crystal; space group; system; functional; surface energy [J m-2]
DySBr; Pmmn; (001) surface, ending in Br over Dy; r2SCAN+rVV10; 0.11